First-principles data

Task: estimate the rev-vdW-DF2 result for Ga2 Ge2 O5 (space group P3̄m1).
Answer: hole mass (harmonic mean over directions) 1.067 m_e

Task: estimate the DFT (LDA) result for Zn2ZrTiO6 (space group R-3) (R-3 order with 100% unlike pairs).
Answer: hole mass (harmonic mean over directions) 1.987 m_e